Relaxed structures from a DFT study of an extra Cl atom in amorphous Ru72B28

They can include metastable forms, forms that only their symmetry keeps from distorting, and reference structures, such as a clean host or a free molecule. Many lattices were held, and may come from another functional. Learned potentials proposed many of the starting structures, and made any amorphous part.

A cell of the glass after its guest was taken out (30 B and 78 Ru atoms), relaxed in r2SCAN:
108
Lattice="11.254 -0.0861 0.1112 -0.0839 10.5414 -0.0226 0.1088 -0.0216 10.7288" pbc="T T T"
B 4.932 4.213 0.068
Ru 5.964 9.291 0.12
Ru 6.98 3.333 0.213
Ru 10.692 6.621 0.316
Ru 2.966 3.399 0.473
Ru 4.946 1.176 0.603
B 2.627 7.664 0.848
Ru 2.2 0.819 0.915
B 7.995 5.232 0.982
B 7.924 10.097 1.064
B 10.5 2.332 1.207
Ru 0.883 8.999 1.208
Ru 1.778 5.732 1.302
B 8.713 2.634 1.383
Ru 6 5.693 1.41
Ru 9.499 8.773 1.589
Ru 4.524 7.705 1.711
Ru 9.883 4.58 1.824
Ru 7.194 1.242 2.135
Ru 5.027 3.411 2.145
Ru 11.031 0.495 2.207
Ru 0.894 3.202 2.285
B 10.633 6.818 2.328
B 2.893 4.145 2.439
Ru 6.897 8.809 2.525
Ru 4.078 10.076 2.481
Ru 8.38 6.632 2.553
B 5.199 1.368 2.863
Ru 7.525 3.951 2.876
Ru 3.046 1.935 3.075
Ru 2.26 7.742 3.071
Ru 9.62 2.38 3.299
Ru 1.692 10.28 3.297
Ru 3.969 5.698 3.352
Ru 0.538 5.738 3.62
Ru 8.887 10.244 3.631
Ru 11.036 8.496 3.773
B 5.669 4.48 3.966
B 10.01 6.661 3.993
Ru 6.433 6.437 4.126
B 11.129 3.633 4.233
Ru 6.011 10.453 4.268
Ru 4.387 8.205 4.363
Ru 0.606 1.705 4.51
Ru 9.274 4.814 4.482
Ru 2.438 3.826 4.602
Ru 7.621 1.847 4.737
Ru 5.037 2.561 4.668
Ru 3.609 0.307 5.009
Ru 8.631 7.868 5.017
B 6.576 8.488 5.005
B 9.563 1.044 5.33
Ru 2.387 6.406 5.312
Ru 1.713 8.907 5.417
Ru 7.049 4.062 5.764
Ru 10.537 9.864 5.835
Ru 4.507 4.931 5.892
Ru 0.42 4.559 6.028
Ru 11.072 6.967 6.135
Ru 7.818 10.18 6.147
Ru 9.563 2.943 6.294
B 3.677 7.883 6.408
B 10.979 1.368 6.548
Ru 5.279 9.349 6.595
Ru 1.647 0.636 6.746
Ru 3.481 2.538 6.739
B 2.467 4.558 6.695
Ru 5.959 1.662 6.814
Ru 6.536 6.913 6.821
Ru 9.008 5.465 7.033
B 8.517 7.688 7.064
B 3.965 0.468 7.171
B 5.719 3.979 7.472
B 1.135 7.654 7.539
B 9.421 9.235 7.576
B 4.982 5.694 7.82
Ru 2.938 6.356 7.835
Ru 2.816 9.097 7.893
B 7.306 0.586 8.011
Ru 9.505 0.819 8.073
Ru 0.245 2.686 8.142
B 9.792 3.835 8.223
Ru 7.648 2.973 8.316
Ru 0.2 9.522 8.271
Ru 0.245 5.569 8.369
Ru 7.213 8.935 8.435
B 7.871 6.639 8.529
Ru 2.463 3.837 8.737
Ru 9.841 7.394 8.697
Ru 4.977 7.778 8.767
Ru 5.277 0.121 8.927
Ru 2.849 1.093 8.968
Ru 4.938 2.797 9.089
Ru 6.364 5.325 9.286
Ru 1.628 7.631 9.745
Ru 9.101 5.035 9.846
B 1.837 5.541 9.858
Ru 9.546 2.469 10.046
Ru 9.159 9.634 9.952
Ru 7.441 0.94 10.144
Ru 0.195 0.726 10.164
B 1.575 2.285 10.162
Ru 3.934 5.99 10.374
B 10.971 8.673 10.39
Ru 0.432 4.008 10.534
B 5.815 7.144 10.625
Ru 3.5 9.433 10.64
Ru 7.997 7.337 10.724
